Computed values

the first intermediate in the aqueous cleavage of the Si-Ge bond of Si(OH)2-Ge on an edge of a ten-atom cage cut from silicon and capped with H, as on a (100) face, with Si elsewhere (a cluster model of SiGe) by HF (3 further explicit waters, etchant at 1 mol/L, associative path; at this point: adduct) was studied in ωB97M-V/SMD//B3LYP-D4, where its Wiberg bond index (WBI) for the Si-Ge bond to the departing group equals 0.63, its IAO charge on the central Si atom equals 1.34 e, its IAO-derived partial atomic charge on the Ge being displaced equals -0.34 e and its Wiberg bond index (WBI) for the new Si-F bond equals 0.44.